Task: estimate the rev-vdW-DF2 result for the band of the bend of SiH bonded to Ge and two Si (2 modes per cell) at the reacting site after the step SiH3CH3(g) → SiH2CH3* + H* (at two bonded surface atoms (bare Ge and bare Ge)) on otherwise H-saturated Si(110) surface (A_cell = 1.3 nm²) (remark: not checked against measurements; the product may have lower forms).
Answer: IR intensity per cell from the dynamic dipole normal to the surface 1.5 km/mol

Q: What does harmonic transition-state theory on optB88-vdW//rev-vdW-DF2 give for the formation of 2 NH2* from N2H4* on Mo(110) with acac preadsorbed at an areal density of 2.3 nm⁻² (1.75 nm² cell, acac: acetylacetonate) (remark: the same calculation in rev-vdW-DF2 missed its lab check on clean surfaces' barriers; the layer has a lower arrangement that the search missed)?
A: The log10 k_f(200 °C) in s⁻¹ is 10.4, the log10 k_f(300 °C) in s⁻¹ is 11.0 and the log10 k_f(400 °C) in s⁻¹ is 11.4.

Q: What does collision-limit rate theory on r2SCAN-D4//ωB97X-D3(BJ) give for the homogeneous gas-phase protolytic reaction between Ga(CH3O)F2 and CH3OH producing Ga(CH3O)2F and HF (remark: the same calculation in ωB97M-V missed its lab check on rates; no saddle was found, and the real rate may be far lower)?
A: The log10 of an upper bound on the high-pressure-limit rate coefficient in cm³ molecule⁻¹ s⁻¹ at 100 °C is -14.1, the log10 of an upper bound on the high-pressure-limit rate coefficient in cm³ molecule⁻¹ s⁻¹ at 200 °C is -13.3, the log10 of an upper bound on the high-pressure-limit rate coefficient in cm³ molecule⁻¹ s⁻¹ at 300 °C is -12.9 and the log10 of an upper bound on the high-pressure-limit rate coefficient in cm³ molecule⁻¹ s⁻¹ at 400 °C is -12.5.

Q: What does HSE06 give for an O vacancy holding one H (charge 0; as H on metal; the missing O was bonded to 2 In and 2 Ga; nearest metals In at 1.8 Å, Ga at 2.1 Å, In at 2.5 Å, Ga at 2.9 Å and In at 3.0 Å) in amorphous In-Ga-O with In:Ga = 2:1 (remark: not checked against measurements; a learned potential made the glass; a separate and much higher structure than the next lower charge's; it may ionize in a larger cell)?
A: The energy of charge state q minus the mean energy of states q−1 and q+1 (q is never stable when positive) is 2.88 eV.

Q: What does rev-vdW-DF2 give for Al-terminated γ-TiAl(110) with one Al atom replaced by Sc at a depth of 2.7 Å (indices given with respect to the four-atom unit cell)?
A: The z(Sc) − z(top atoms of clean surface) is -2.65 angstrom, the Sc displacement from the ideal lattice site is 0.09 angstrom, the distance from the scandium atom to its nearest aluminum neighbor is 2.80 angstrom, the distance from the scandium atom to its nearest titanium neighbor is 2.88 angstrom, the net Bader charge of Sc is 0.95 e and the Δr_max (host atoms) is 0.15 angstrom.

Q: What does PBEsol give for a 3-atom Ag nanocluster on the (101) face of α-cristobalite SiO2 carrying 2.4 Me3SiO groups/nm² and 2.4 OH groups/nm² (no chemical reaction with the support) (remark: the same calculation in r2SCAN+rVV10 missed its lab check; may include a change of the surface itself; an atom lies within the surface; the flat form isn't level)?
A: The relative energy of the upright or heaped isomer with respect to the flat-lying isomer is -0.14 eV.

Q: What does LAK on r2SCAN geometries give for an O atom (bonded to 2 In and 2 Zn; 3.57 Å from the defect) at an O vacancy (charge +2; the missing O was bonded to 3 In and 1 Ga; nearest metals In at 2.2 Å, In at 2.3 Å, Ga at 2.4 Å, In at 2.5 Å and In at 3.3 Å) in non-crystalline In–Ga–Zn oxide with [In]:[Ga]:[Zn] = 2:1:1 (remark: such values missed their lab check; a learned potential made the glass)?
A: The ¹⁷O quadrupolar coupling constant C_Q is 1.96 MHz.

Q: What does HSE06 give for a complex of Si substituting for Hf and Ti substituting for Hf (SiHf–TiHf) in o-HfO2 (Pca21) (charge +1, spin 1/2, about C1 symmetry, nucleus: Hf with 7 O at 2.00 to 2.58 Å, 2.58 Å from the atom with the most spin) (remark: a lower, rearranged state exists; the electron may be partly the host's own; the isotropic part lacks core polarization)?
A: The isotropic hyperfine coupling constant of ¹⁷⁷Hf is -6.32 MHz and the axial part (A∥ − A_iso)/2 of the ¹⁷⁷Hf hyperfine tensor is 0.31 MHz.